Calculated properties

Crystal; Space group; Case; Functional; Remark; Result
Rh(CH₂CHCH₂)₃* → Rh(CH₂CHCH₂)₂* + CH₂CHCH₂* on Rh(100); -; -; harmonic transition-state theory on RPBE//rev-vdW-DF2; "a bond is so stretched that an adsorbate may be little more than its pieces; the path may not begin at the reactant's pose; it probably has a faster way to split; the saddle is mainly another motion than the bond's breaking"; "log10(k1/s⁻¹), forward step, T = 200 °C 11.9; log10(k1/s⁻¹), forward step, T = 300 °C 12.0; log10(k1/s⁻¹), forward step, T = 400 °C 12.1"
Ru(0001), with a quarter layer of O in hcp hollows (2×2); -; C atom (bonded to 2 H, C and P) of intact adsorbed BuPO3H2, coverage 0.57 per nm²; PBEsol ΔSCF on r2SCAN+rVV10 geometries; its lab check passed, but had no case like this; C 1s binding energy (referenced to the Fermi level, calibrated to one measured line) 285.08 eV
ordered Mg₀.₁₂₅Zn₀.₈₇₅Se; #216; Zn-site Zr (Zr_Zn), ordered compound, not a random alloy, Wyckoff site 4b, 4 × Se at d_avg = 2.47 Å; DD-RSH-CAM; -; PL FWHM (300 K, hole capture, initial charge +1) 0.33 eV
the reaction cyclo[C(CH3)(SiI2)CHCHCHCH]* → cyclo[C(CH3)(SiI)CHCHCHCH]* + I* on Sc/Si-terminated ScSi(010) (axes c < a < b); -; -; RPBE//rev-vdW-DF2; "not checked against measurements; a pose with a barely broken bond is lower"; reaction energy for separately adsorbed reactants and products -0.26 eV
α-As2Te3; C2/m; Co on As's site, on the 4i site with 6 Te neighbours at a mean 2.88 Å, in the growth that favours it most, with chemical potentials relative to the elements of -1.19 eV for Co and -0.02 eV for As; r2SCAN+rVV10 with HSE06 band edges; not checked against measurements; "defect formation energy at the valence band maximum (q = 0) 1.03 eV; defect formation energy at the valence band maximum (q = -1) 1.81 eV; ΔHf (EF = E_VBM + Eg/2) 1.03 eV"
amorphous HfO₂ on an amorphous Al₂O₃ substrate; -; "Hf atom (bonded to 1 H at 1.98 Å and 5 O at 2.00 to 2.16 Å; bonded to the added H; 0.9 Å into the amorphous HfO2 from the interface) at interstitial H (charge -1; 2.3 Å into the amorphous HfO2 from the interface) in a stack"; r2SCAN ΔSCF on HSE06 geometries; "atoms' shifts narrowly missed their lab check; one small model of the interface; the frozen core made Hf's shifts 21% too large in test molecules"; Hf 4f core-level shift with respect to the mean binding energy in the interior of a-HfO₂ without the defect -0.55 eV
gas-phase dissociative electron attachment e⁻ + Ru(CO)2(tBu-dad) → Ru(CO)2 + tBu-dad⁻; -; tBu-dad: 1,4-di-tert-butyl-1,4-diazabutadiene; B2GP-PLYP-D3(BJ)//ωB97X-D3(BJ); "not checked against measurements; a ground state's spin is unsure"; reaction threshold energy from thermochemistry at 0 K 2.66 eV
aniline adsorbed on GaN(0001), with three F for every four top Ga atoms; -; 0.95 intact molecules per nm²; HSE06-D3//r2SCAN+rVV10; "not checked against measurements; the slab has an unscreened polarization field; a bond of the surface opens"; E_ads (negative for stable adsorption) -3.42 eV
pristine Pd(111); -; ordered monolayer of the carboxylic acid C7H6O2 (R-COOH → RCOO* + ½ H2, R = phenyl), 5.09 × 10¹⁴ molecules/cm², 2 per cell; optB88-vdW on rev-vdW-DF2 geometries; "not checked against measurements; r2SCAN+rVV10's magnetism here may be an artefact; without spin, though the layer may be magnetic"; reaction energy per molecule relative to the uncoated surface and gas-phase molecules (negative = favorable) -0.88 eV
amorphous HfO2 on amorphous InGaZnO4; -; "Ga atom (bonded to 4 O at 1.82 to 1.92 Å; 3.4 Å from the defect's centre; 4.1 Å into the amorphous InGaZnO4 from the interface) at an O vacancy (charge +2; 2.4 Å into the amorphous InGaZnO4 from the interface) in a stack"; PBEsol ΔSCF on HSE06 geometries; "atoms' shifts narrowly missed their lab check; one small model of the interface; includes a wider rearrangement of the stack; atoms move off their sites"; "Ga 2p BE shift vs. the same atom without the defect 0.48 eV; initial-state contribution to the Ga 2p core-level shift relative to the same atom without the defect 0.48 eV; final-state contribution to the Ga 2p core-level shift relative to the same atom without the defect 0.00 eV"
CuCl(110); -; reaction Cu* + DME(g) → Cu(DME)* (DME = 1,2-dimethoxyethane) at a top Cu atom (originally bonded to 3 Cl), 1.60 nm² cell; r2SCAN+rVV10; "not checked against measurements; the whole slab distorted, so it may not be the real surface"; energy of reaction for ligand uptake -0.94 eV
CoSi; P213; S trapped at a vacancy of Co, S next to 3 Co and 5 Si, including the vacancy's formation, S taken from H2S with release of H2, removed Co referred to the pure element; r2SCAN; not checked against measurements; "solution energy E_sol excluding zero-point energy 5.32 eV; zero-point-corrected energy of solution ΔE_sol 5.24 eV"